We ran LAK on AtBr3Hf4N4 (Fmm2, no. 42) (remark: doubtful: it includes the strain energy of another functional's geometry) and found that its formation energy is -1.93 eV per atom. We ran OFR2 on Cd3SeTe2 (P3m1, no. 156) and found that its volume is 32.1 Å³ per atom. When InGaAl2P4 (P-4m2) is calculated with PET-MAD-S 1.6 (machine-learned potential), the formation energy is -0.58 eV per atom. We ran PET-OMAD-S (machine-learned potential) on MoV (Pm-3m, no. 221) and found that its bulk modulus is 215 GPa. When Cu5F8In (I-4, no. 82) is calculated with SevenNet-0 (machine-learned potential), the volume is 13.8 Å³ per atom. When CInTi2 (P6_3/mmc, no. 194) is calculated with r²SCAN-L, the density of states within about 0.2 eV of the Fermi level is 0.321 states/eV per atom. When MnCo5As (P4/mmm) is calculated with MACE-MPA-0 (machine-learned potential), the elastic constant C44 is 100.8 GPa, the Poisson's ratio (Hill average) is 0.307, the longitudinal speed of sound in a polycrystal is 5.359 km/s, the transverse speed of sound in a polycrystal is 2.826 km/s and the elastic Debye temperature is 411.1 K. When Si2GeSn (Cm) (-0.5% uniaxial strain along [010]) is calculated with r2SCAN meta-GGA, the longest distance from Si to its first shell of neighbours is 2.578 Å and the mean transverse strain is 0.097 %. We ran SevenNet-l3i5+D3(BJ) (machine-learned potential) on CdGa2HfO6 (P-3m1, no. 164) and found that its bulk modulus is 165 GPa. We ran LDA (VWN) on FK2O2Rh (P-3m1, no. 164) and found that its calculated smallest direct gap is 1.650 eV. We ran r²SCAN+rVV10 on BaAlGaTe4 (P-42m) (remark: doubtful: it includes the strain energy of another functional's geometry) and found that its energy of mixing from BaAl2Te4 and BaGa2Te4 in the P4/nbm structure is 1.412 meV/atom. When AlCTi2 (R3m, no. 160) is calculated with DFT (PBEsol), the lowest optical phonon at the zone centre (negative if imaginary) is 167.7 cm⁻¹. We ran DFT (PBEsol) on Pb4SSe2Te (C2/m, no. 12) and found that its calculated smallest direct gap is 0.311 eV. We ran r²SCAN+SOC on LT-GePtTi and found that its volume is 17.5 Å³ per atom. When PbAt2 (P63mc) (+1.2% uniaxial strain along [11-20]) is calculated with HSE06 hybrid DFT, the calculated smallest direct gap is 2.115 eV. We ran DFT (PBEsol) on I2KTl (R3m, no. 160) and found that its static dielectric constant is 9.8. When AuBiCsNa (Ama2, no. 40) is calculated with DFT (PBEsol), the bulk modulus is 13 GPa. When Ba2CdO6W (I4/m, no. 87) is calculated with PET-OMAD-S (machine-learned potential), the elastic constant C44 is 28.95 GPa, the Poisson's ratio (Hill average) is 0.353, the longitudinal speed of sound in a polycrystal is 4.862 km/s, the transverse speed of sound in a polycrystal is 2.318 km/s and the elastic Debye temperature is 318.7 K. When MgNbNiRu (F-43m, no. 216) is calculated with DFT-LDA, the density of states within about 0.2 eV of the Fermi level is 0.833 states/eV per atom and the mean Fermi velocity is 3.173 10⁵ m/s. We ran DFT-LDA on F2OTe (Pca2_1, no. 29) and found that its calculated smallest direct gap is 2.990 eV. When BiO3Sc (Cc, no. 9) is calculated with r2SCAN meta-GGA, the static dielectric constant is 35.9. When AgBF4 (Cmcm, no. 63) is calculated with DD-RSH-CAM, the calculated band gap is 9.85 eV. We ran MACE-MPA-0 (machine-learned potential) on AlIr4Si2SnSr4 (I4mm, no. 107) and found that its volume is 24.6 Å³ per atom. We ran DFT (PBEsol) on Nb2VCN2 (Cm) and found that its longitudinal speed of sound in a polycrystal is 8.714 km/s, its transverse speed of sound in a polycrystal is 5.017 km/s and its elastic Debye temperature is 766.4 K. When AgBO4Si (I-4, no. 82) is calculated with r2SCAN meta-GGA, the electron effective mass is 0.50 electron masses. When TaNi2Si2 (I4/mmm) is calculated with DFT-LDA, the volume is 12.4 Å³ per atom. We ran PET-MAD-S 1.6 (machine-learned potential) on F6GeLiNa (P312, no. 149) and found that its bulk modulus is 39 GPa. When Au2ZnSnSTe3 (Cm) is calculated with r2SCAN meta-GGA, the mean distance from the Au site to its 4 nearest neighbours is 2.674 Å. When Mg2MoO8Sc2W (C2/m, no. 12) (+1.5% uniaxial strain parallel to [010]) is calculated with r2SCAN meta-GGA (remark: not the ground state), the lowest optical phonon at the zone centre (negative if imaginary) is -267.3 cm⁻¹. We ran N12 on AlAsIn2P2 (P3m1, no. 156) (-0.5% biaxial strain parallel to (0001)) and found that its energy relative to the unstrained cell is 0.613 meV/atom and its mean in-plane stress, positive in tension is -0.784 GPa. We ran OFR2 on HfPdZn4 (P6/mmm) and found that its density of states within about 0.2 eV of the Fermi level is 0.285 states/eV per atom. We ran revTPSS on Ca2YMg3 (P4/mmm) (remark: doubtful: it includes the strain energy of another functional's geometry) and found that its formation energy is -0.08 eV per atom.